Calculated properties

[LAK on r2SCAN geometries] a-InGaZnO (In:Ga:Zn = 3:2:1), In atom (bonded to 6 O; to 7 O without the defect; 2.96 Å from the defect) at interstitial H (charge +1; as a hydroxyl; nearest metals Ga at 2.4 Å, In at 2.5 Å, In at 2.8 Å, In at 2.9 Å and In at 3.0 Å) (remark: such values missed their lab check, which had only other elements; a learned potential made the glass): ¹¹⁵In NMR quadrupolar coupling parameter C_Q = -281 MHz
[HSE06 on r2SCAN geometries] In-Ga-O in the amorphous phase (In:Ga at. ratio 1:1), In atom (bonded to 6 O; 3.68 Å from the defect) at an O vacancy with one H 4.3 Å away (charge -1; as H on metal; the missing O was bonded to 1 In and 2 Ga; the metals nearest to the vacant site are Ga at 1.6 Å, Ga at 1.7 Å, In at 1.8 Å, Ga at 2.7 Å and Ga at 4.2 Å) (remark: such values missed their lab check, which had only other elements; a learned potential made the glass; metals trap two of the electrons, and in HSE06 such forms are almost never as stable as charge +1): ¹¹⁵In NMR quadrupolar coupling parameter C_Q = 197 MHz
[DFT (r2SCAN)] a-InGaZnO (In:Ga:Zn = 3:1:1), In atom (bonded to 4 O; to 5 O without the defect; 2.29 Å from the defect) at interstitial H (charge -1; as a hydroxyl; nearest metals In at 2.3 Å, Zn at 2.3 Å, Zn at 2.6 Å, In at 2.7 Å and In at 2.8 Å) (remark: such values missed their lab check, which had only other elements; a learned potential made the glass; it may ionize in a larger cell; metals trap two of the electrons, and in HSE06 such forms are almost never as stable as charge +1): ¹¹⁵In NMR quadrupolar coupling parameter C_Q = 393 MHz, quadrupole asymmetry parameter η = 0.28
[DFT (r2SCAN)] In-Ga-O in the amorphous phase (In:Ga at. ratio 3:1), In atom (bonded to 5 O; to 6 O without the defect; 2.51 Å from the defect) at an O vacancy (charge +2; the missing O was bonded to 4 In; nearest metals In at 2.5 Å, In at 2.6 Å, In at 2.7 Å, In at 2.8 Å and Ga at 2.9 Å) (remark: such values missed their lab check, which had only other elements; a learned potential made the glass): ¹¹⁵In NMR quadrupolar coupling parameter C_Q = -366 MHz, quadrupole asymmetry parameter η = 0.66
[HSE06 on r2SCAN geometries] In-Zn-O in the amorphous phase (In:Zn at. ratio 2:1), In atom (bonded to 5 O; 4.00 Å from the defect) at an O vacancy (charge 0; the missing O was bonded to 3 In and 1 Zn; nearest metals Zn at 1.8 Å, In at 1.8 Å, In at 2.5 Å, In at 2.7 Å and Zn at 3.8 Å) (remark: such values missed their lab check, which had only other elements; a learned potential made the glass): ¹¹⁵In NMR quadrupolar coupling parameter C_Q = 400 MHz
[HSE06 on r2SCAN geometries] In-Zn-O in the amorphous phase (In:Zn at. ratio 5:1), In atom (bonded to 5 O; to 6 O without the defect; 3.08 Å from the defect) at interstitial H (charge -1; as a hydroxyl; nearest metals In at 2.6 Å, In at 2.7 Å, In at 2.7 Å, In at 3.0 Å and In at 3.1 Å) (remark: such values missed their lab check, which had only other elements; a learned potential made the glass; it may ionize in a larger cell; metals trap two of the electrons, and in HSE06 such forms are almost never as stable as charge +1; includes a lasting rearrangement of the glass; the sign means little, as η is near 1): ¹¹⁵In NMR quadrupolar coupling parameter C_Q = 193 MHz
[LAK on r2SCAN geometries] a-InGaZnO (In:Ga:Zn = 10:1:1), In atom (bonded to 5 O at 2.08 to 2.20 Å), defect-free, melt-quenched sample 5 (remark: such values missed their lab check, which had only other elements; a learned potential made the glass): ¹¹⁵In NMR quadrupolar coupling parameter C_Q = 253 MHz
[DFT (r2SCAN)] In-Ga-O in the amorphous phase (In:Ga at. ratio 2:1), In atom (with a share of the trapped electrons; neighbours O at 2.19, 2.19, 2.20 and 2.23 Å; nearest metal In at 2.77 Å; 4.04 Å from the defect) at interstitial H (charge -1; as a hydroxyl; nearest metals Ga at 2.4 Å, In at 2.7 Å, In at 2.8 Å, Ga at 2.8 Å and In at 3.0 Å) (remark: such values missed their lab check, which had only other elements; a learned potential made the glass; it may ionize in a larger cell; metals trap two of the electrons, and in HSE06 such forms are almost never as stable as charge +1): ¹¹⁵In NMR quadrupolar coupling parameter C_Q = 188 MHz, quadrupole asymmetry parameter η = 0.63
[HSE06 on r2SCAN geometries] amorphous In-Ga-Zn oxide (In:Ga:Zn = 2:3:1), In atom (bonded to 5 O; 3.97 Å from the defect) at interstitial H (charge +1; as a hydroxyl; nearest metals Ga at 2.4 Å, Ga at 2.5 Å, Ga at 2.6 Å, In at 2.8 Å and Zn at 2.8 Å) (remark: such values missed their lab check, which had only other elements; a learned potential made the glass): ¹¹⁵In NMR quadrupolar coupling parameter C_Q = -286 MHz
[DFT (r2SCAN)] non-crystalline In2O3, In atom (bonded to 4 O; 3.90 Å from the defect) at an O vacancy (charge +2; the missing O was bonded to 4 In; nearest metals In at 2.2 Å, In at 2.6 Å, In at 2.7 Å, In at 2.8 Å and In at 3.6 Å) (remark: such values missed their lab check, which had only other elements; a learned potential made the glass; includes a lasting rearrangement of the glass): ¹¹⁵In NMR quadrupolar coupling parameter C_Q = 282 MHz, quadrupole asymmetry parameter η = 0.82
[r2SCAN with semicore states] In-Zn-O in the amorphous phase (In:Zn at. ratio 1:5), In atom (bonded to 6 O at 2.16 to 2.24 Å), defect-free, melt-quenched sample 3 (remark: such values missed their lab check, which had only other elements; a learned potential made the glass): ¹¹⁵In NMR quadrupolar coupling parameter C_Q = 199 MHz
[LAK on r2SCAN geometries] In-Ga-O in the amorphous phase (In:Ga at. ratio 1:2), In atom (bonded to 6 O at 2.12 to 2.38 Å), defect-free, melt-quenched sample 3 (remark: such values missed their lab check, which had only other elements; a learned potential made the glass; the sign means little, as η is near 1): ¹¹⁵In NMR quadrupolar coupling parameter C_Q = 140 MHz